HSE06 on r²SCAN+rVV10 geometries run on substrate-free Hf₀.₅Zr₀.₅O₂ film 6 cation layers thick, cut parallel to the (100) plane of the antipolar Pbca crystal, indexed on a 10.0 × 5.2 × 5.1 Å cell, Hf and Zr in alternate planes, with 1 H2O taken up on each face per 27 Å² cell (remark: the same calculation in r2SCAN+rVV10 missed its lab check; the bare film is only metastable) finished: energy of adsorption on the initially bare film, per H₂O (negative when energetically favoured) = -1.732 eV